First-principles data

PET-OMat-S (machine-learned potential) predicts that intermetallic Mn3Pd4In [I4/mmm, tetragonal] (remark: not the ground state) has a lowest optical phonon at the zone centre (negative if imaginary) of 98.40 cm⁻¹. r2SCAN+D3(BJ) predicts that C8H6BrN3O2 [P-1] has a lowest optical phonon at the zone centre (negative if imaginary) of 43.23 cm⁻¹. PET-OMAD-S (machine-learned potential) gives the calcium gold arsenide CaAuAs [P-62m, hexagonal] a lowest optical phonon at the zone centre (negative if imaginary) of 46.68 cm⁻¹. r²SCAN predicts that Pd2AuSn [P4/mmm] has a lowest optical phonon at the zone centre (negative if imaginary) of 81.28 cm⁻¹.